## nickel monoaluminide (space group Pm-3m), step running along the [001] direction on the (110) facet, unreconstructed, one layer high, from the vicinal (430) surface with terraces 14.2 Å wide, lowest-energy edge termination in PBEsol at midway chemical potentials, whose least coordinated atom is Al with 8 neighbours, with 0.5 more Al atoms per period than the crystal and its terraces would have, mean over the Ni atoms with 10 neighbours within 2.98 Å
PBEsol results
outward displacement from the bulk site (normal to the vicinal surface): -0.13 Å
mean change in its bond lengths from the bulk: -1.8 %
centre of its occupied d states (relative to the Fermi level): -2.03 eV

## glassy Ta2O5, reaction Ta-O + NH3 → Ta-NH2 + H-O of one molecule with one Ta-O bond, at one 2.04 Å bond picked for a low transition state, with the attacked Ta bonded to 6 O, and the leaving O to 2 Ta at an angle of 159° to the bond
r2SCAN+rVV10 results
remark: this method missed its lab check on reaction energies; a learned potential made the glass; other bonds change too; the search is unsure in glasses with a metal; the attacked bond doesn't fully break; includes a lasting rearrangement of the glass
free energy of reaction (each gas at 1 bar, 25 °C): 0.34 eV
free energy of reaction (each gas at 1 bar, 400 °C): 1.00 eV
free energy of reaction (each gas at 1 bar, 900 °C): 1.84 eV

## acetic acid adsorbed on hydroxylated monoclinic HfO2(-111), with 2.3 terminal OH, 2.3 bridging OH and 2.3 H2O per nm², coverage 0.76 per nm², reacted: split into C2H3O2 (on Hf) and H (on O), 1 O-H bond opened
rev-vdW-DF2//r2SCAN+rVV10 results
remark: not checked against measurements; other products may be lower
reactive adsorption energy from the gas (negative if exothermic): -1.50 eV

## IGZO (space group P2/m), missing gallium atom paired with a silicon-for-gallium substitution, Ga and Zn ordered in rows, charge -2, C1 symmetry, local vibrational mode: the 2nd highest of 4
r²SCAN results
share of the mode's kinetic energy (on an O 1.65 Å from the defect's Si): 0.45
share of the mode's kinetic energy (on the defect's Si): 0.35
share of the mode's kinetic energy (on an O 1.67 Å from the defect's Si): 0.09
share of the mode's kinetic energy (on an O 1.61 Å from the defect's Si): 0.07

## reaction Mo(PhEt)2(g) + 22 CH3CH2OH(g) → Mo(s) + 22 CH3CHO(g) + 16 CH4(g), PhEt: ethylbenzene
r2SCAN+rVV10//rev-vdW-DF2 results
remark: this method missed its lab check, putting depositions too far uphill
electronic reaction energy: 4.14 eV
reaction free energy with each gas at 1 bar (200 °C): -9.74 eV
reaction free energy with each gas at 1 bar (300 °C): -12.08 eV
reaction free energy with each gas at 1 bar (400 °C): -14.41 eV

## gallium nitride, rhodium-for-gallium substitution, charge +2, no free-carrier scattering, 1e20 defects/cm³, averaged over directions
r2SCAN + T-matrix and Boltzmann transport results
remark: this method missed its lab check on dopants that give free carriers
lattice thermal conductivity at 300 K (with only the defect's mass change): 190 W/(m K)

## InGaZnO4:Nb (R3m, 25% substitution on the In site, [Nb] = 3.1×10²¹ cm⁻³), crystal with Ga and Zn in separate layers, periodic array of neutral dopants, at the undoped r2SCAN lattice, a competing form, site symmetry m
r²SCAN results
remark: not checked against measurements
energy relative to the preferred form with site symmetry 3m: -0.01 eV
mean nearest-neighbor distance of Nb: 2.156 Å
shortest nearest-neighbor distance of Nb: 2.120 Å
longest nearest-neighbor distance of Nb: 2.190 Å
displacement of Nb from the lattice site: 0.22 Å
magnetic moment per dopant: 1.66 μB

## free-standing (01-11) film of 6 cation layers cut from hexagonal (P-3m1) La2O3, indexed on a 3.9 × 3.9 × 6.1 Å cell, 2×1 cell, with 3 × (O replaced by NH) on each face per 55 Å² cell
r2SCAN+rVV10 results
remark: not checked against measurements
mean bond length in cation layer 1 (counted from the surface, mean of both faces): 2.447 Å
mean bond length in cation layer 2 (counted from the surface, mean of both faces): 2.448 Å
mean bond length in cation layer 3 (counted from the surface, mean of both faces): 2.448 Å